Crystal  Space group  Method  Shear elastic modulus [GPa]  Young's modulus of elasticity [GPa]  Poisson ratio  Theoretical density [g/cc]  K [GPa]  Universal anisotropy index A^U
Ba2Pd6PtSb  C2/m  r²SCAN  31.3  82.8  0.32  8.95  73.9  0.41